{"formula": "Ta3Mo3N4", "sg": "P4mm", "case": "+1% uniaxial strain along [110], other dimensions held", "xc": "SevenNet-0 (machine-learned potential)", "lowest optical phonon frequency at Γ (imaginary shown as negative) [cm-1]": 22.21}
{"formula": "Hg2STe", "sg": "R3m", "case": "on the lattice of Cd2STe", "xc": "PET-OMat-S (machine-learned potential)", "lowest optical phonon frequency at Γ (imaginary shown as negative) [cm-1]": 14.79}
{"formula": "Ba2SnPbO6", "sg": "I4/m", "xc": "SevenNet-l3i5 (machine-learned potential)", "lowest optical phonon frequency at Γ (imaginary shown as negative) [cm-1]": 13.63}
{"formula": "GeO2", "sg": "Pa-3", "xc": "DFT (PBEsol)", "lowest optical phonon frequency at Γ (imaginary shown as negative) [cm-1]": 177.1}